Calculated properties

[PBEsol+U+V] MnAl2O4 spinel (Fd-3m), element: Mn: mean Hubbard parameter U from linear-response calculations = 6.84 eV, linear-response inter-site V averaged over the ligands = 1.10 eV, PBEsol+U+V d-orbital weight at the VBM = 23 %
[PBEsol+U+V] LiCa6CoSe8O24 (I-4, No. 82), element: Co: mean Hubbard parameter U from linear-response calculations = 7.19 eV, linear-response inter-site V averaged over the ligands = 1.51 eV, PBEsol+U+V d-orbital weight at the VBM = 0.00 %